Computed values

Q: What does transition-state theory on r2SCAN+rVV10 give for the etch step (*Si)2(*SiBr)SiBr + HCl(g) → (*Si)2SiBrCl + *SiHBr (HCl breaking the Si-Si dimer bond) on Si(100)-(2×1), with one Br on each dimer atom (1.18 nm² cell) (remark: this method missed its lab check on barriers)?
A: The common logarithm of the rate in s⁻¹ per empty site for crossing the barrier from the gas at 1 Torr and 25 °C is -28.6, the common logarithm of the rate in s⁻¹ per empty site for crossing the barrier from the gas at 1 Torr and 250 °C is -15.2, the common logarithm of the rate in s⁻¹ per empty site for crossing the barrier from the gas at 1 Torr and 600 °C is -8.0, the log10 of the elementary-step rate constant in s⁻¹ from the adsorbed state at T = 25 °C is -23.7 and the log10 of the elementary-step rate constant in s⁻¹ from the adsorbed state at T = 250 °C is -9.2.